Task: estimate the PBEsol result for Pb2SnTiO6 [Fm-3m] (-0.75% biaxial strain in the (001) plane).
Answer: reciprocal of the direction-averaged inverse hole effective mass 0.505 mₑ, strain energy 1.567 meV/atom and avg. in-plane stress (+ = tension) -2.525 GPa